Simulation summary

| Formula | Space group | Method | Result | observed |
|---|---|---|---|---|
| VRb3O4 | I-42m | hybrid DFT (HSE06) | computed bandgap 5.02 eV | - |
| tetragonal GdC2 | - | DFT (r2SCAN) | volumetric mass density 6.93 g/cc; cohesive energy (E_coh) 6.73 eV atom⁻¹; D(EF) 0.26 per eV per atom | density 6.9 g/cm³ |
| PtBi2O2Se2 | Immm | HSE06+D3 | computed minimum direct band gap 1.82 eV; volumetric mass density 10.22 g/cc; E_hull (compound itself excluded from the hull) 59 meV/atom | - |
| MnNiCl4 | Fdd2 | DFT (r2SCAN) | magnetic moment 0.00 Bohr magnetons per atom | - |